At the r2SCAN meta-GGA level, tetragonal HfRh4In2Si in P4/mmm shows an elastic stiffness coefficient c33 of 262.3 GPa, an elastic stiffness coefficient c44 of 58.80 GPa, a Hill-averaged Poisson ratio of 0.371, a polycrystalline longitudinal sound velocity of 4.888 km s⁻¹, an aggregate shear-wave velocity VS of 2.216 km s⁻¹ and a θD from the mean sound velocity of 297.5 K. According to r²SCAN+rVV10, trigonal Na2TcF6 in P-3m1 has a calculated VBM–CBM gap of 0.0 eV.